Simulation summary

With MACE-MPA-0 (machine-learned potential), we obtain for tetragonal YCo2Ge2 (space group I4/mmm) (-3% biaxial strain parallel to (001)) an atomic volume of 15.5 Å³ per atom.

With HSE06, we obtain for orthorhombic ordered CdS0.25Se0.75 (space group Pmn21) (at a pressure of 4.5 GPa) a calculated direct gap E_g,dir of 1.866 eV.

Calculations on trigonal Sc3In2GaN6 (space group P3m1) with PET-OMat-S (machine-learned potential) yield a modulus of rigidity (Hill average) of 51.00 GPa, an E_VRH of 135.5 GPa, an elastic modulus C11 of 214.7 GPa, an elastic modulus C12 of 102.5 GPa, an elastic modulus C13 of 98.46 GPa and an elastic modulus C33 of 166.4 GPa.

Calculations on trigonal Zr2TaSiC4 (space group P3m1) (-1.5% biaxial strain parallel to (11-20)) with r²SCAN yield a wavenumber of the lowest-lying optical phonon at the Brillouin zone centre (negative if imaginary) of 54.31 1/cm.